[r2SCAN+U] MnIn3O6 (space group R-3): distance to the convex hull = 48 meV per atom, volumetric mass density = 6.60 g/cm³
[r2SCAN+rVV10 shifted to the HSE06 gap] Bi6GeTe10 (space group R-3m): long-wavelength index of refraction = 5.18, ion-clamped dielectric constant = 26.8, index of refraction n for 589 nm light = 7.41, static electronic birefringence = 0.240, birefringence at 589 nm = 0.622, absorption threshold for vertical transitions at α = 1 μm⁻¹ = 1.08 eV
[DFT-r2SCAN] cubic GaAgScLa (space group F-43m, no. 216): stiffness coefficient c11 = 96.4 GPa, stiffness coefficient c12 = 53.5 GPa, stiffness coefficient c44 = 21.4 GPa
[DFT-r2SCAN] orthorhombic Y3GeC (space group Cmcm, no. 63): Bader partial charge averaged over Y sites = 1.54 e, Bader partial charge averaged over Ge sites = -2.15 e, Bader partial charge averaged over C sites = -2.38 e
[DFT-r2SCAN] rhombohedral Au2PtBa6P (space group R3, no. 146): Ba 5d PDOS at E_F (states/eV/Ba atom) = 0.95, Pt 5d PDOS at E_F (states/eV/Pt atom) = 0.071, Au 5d PDOS at E_F (states/eV/Au atom) = 0.025, P 3p PDOS at E_F (states/eV/P atom) = 0.49
[DFT-r2SCAN] rhombohedral Al6Ga12Pd (space group R-3, no. 148): DOS at the Fermi level = 0.33 per eV per atom
[DFT-r2SCAN] Sr2NbWN5 (space group Cmc21): electron effective mass = 1.90 mₑ
[r2SCAN+rVV10] orthorhombic AuTl2KO2 (space group Pnnm, no. 58): shortest Au–O distance = 2.02 Å, shortest Tl–O distance = 2.37 Å, shortest K–O distance = 2.68 Å